First-principles data

Hf3WC4 [Cmmm], dilute H solute; r²SCAN; heat of solution of H on C's site: -0.19 eV; heat of solution of H on C's site at saturation: 0.04 eV; change of volume by one atom of H on C's site: 1.2 Å³